Computed values

[DFT (r2SCAN)] Ba₂InGa₃Ge₄ [P4̄m2], neutral vacancy on the Ge sublattice (site 3 of 3), 30-atom cell: mean outward NN displacement Δr around the defect = -0.265 Å, largest atomic shift in the host crystal = 0.500 Å
[DFT (r2SCAN)] Sr₂CaZn₃Sn₄ [P4̄m2], neutral vacancy on the Sn sublattice (site 1 of 3), 30-atom cell: mean outward NN displacement Δr around the defect = 0.040 Å, largest atomic shift in the host crystal = 0.116 Å
[DFT (r2SCAN)] Ba₃InSb₂O₉ [P3̄m1], neutral vacancy on the O sublattice (next to 1 In and 1 Sb), 45-atom cell: mean outward NN displacement Δr around the defect = -0.092 Å, largest atomic shift in the host crystal = 0.445 Å
[DFT (r2SCAN)] Hf₂Co₆B [P4/mmm], neutral Hf-on-Co antisite (13-fold site), 36-atom cell: mean outward NN displacement Δr around the defect = 0.070 Å, largest atomic shift in the host crystal = 0.190 Å